formula  symmetry  functional  result
monoclinic Fe2Au4Pd3  C2/m  BLYP  net magnetic moment μ 0.77 Bohr magnetons per atom
orthorhombic SrMgAu  Pnma  BEEF-vdW  average DOS within approximately ±0.4 eV of the Fermi level 0.541 states/eV per atom